Calculated properties

Calculations on InFeZn3O6 [R3m] with HSE06 yield a max abs(m) in Fe atomic spheres of 3.85 μ_B and a max abs(m) in O atomic spheres of 0.10 μ_B.

Calculations on Ni5Ca4P5 [Cmcm] with HSE06 yield a max abs(m) in Ni atomic spheres of 0.41 μ_B.